Zn4Au4La2MgLi [C2/m, monoclinic] by PBEsol => DOS near E_F (about ±0.4 eV) 0.527 states/eV per atom, Hill-averaged shear modulus G_H 18.57 GPa, E_Hill 50.99 GPa, largest normal-mode wavenumber at the simulation cell's Brillouin-zone center 335.2 1/cm, excess enthalpy over a mechanical mixture of P-3m1 MgLaAu2Zn2 and P-3m1 LiLaAu2Zn2 0.553 meV per atom, Poisson's ratio (Hill) 0.373
Zr5AlSn2 [C2/c] by SG4 => DOS near E_F (about ±0.4 eV) 0.984 states/eV per atom
D022 Al3Nb, In_{Nb} defect, dopant: In, 11.1% by r2SCAN+D3(BJ)-ATM => DOS near E_F (about ±0.4 eV) 0.245 states/eV per atom
Ru-Rh-Pd compound RuRh5Pd2 [I4/mmm, tetragonal], V_{Ru} (q = 0) defect, supercell of 32 atoms by r2SCAN => DOS near E_F (about ±0.4 eV) 1.300 states/eV per atom
Pt-Ag compound Pt4Ag5 [I4/mmm, tetragonal] by HISS => DOS near E_F (about ±0.4 eV) 0.344 states/eV per atom
D022 NbPd3 [I4/mmm], Sc substituting for Pd (site 1 of 2), 1 in 27 by r2SCAN => DOS near E_F (about ±0.4 eV) 0.537 states/eV per atom
Sr2Pt4NiSi3 (strontium platinum nickel silicide) [P-4m2, tetragonal], Ga_{Si} defect (5-fold site), 1 out of 12 by HSEsol => DOS near E_F (about ±0.4 eV) 0.421 states/eV per atom
In2Ti8C3N3 [P-3m1, trigonal] by PBEsol => DOS near E_F (about ±0.4 eV) 0.339 states/eV per atom, Hill-averaged shear modulus G_H 137.3 GPa, E_Hill 332.1 GPa, second-order elastic constant C11 397.2 GPa, second-order elastic constant C12 98.04 GPa, second-order elastic constant C13 98.38 GPa